Computed values

Calculations on a freestanding (111) film of cubic-phase CeO2 (fluorite, space group Fm-3m) with a thickness of 5 cation layers (with 5 H2O taken up on each face per 51 Å² cell) with r2SCAN+rVV10 (remark: not checked against measurements) yield an energy relative to the bulk cubic (fluorite, Fm-3m) phase and free H2O at 0 K of -94.7 meV per cation.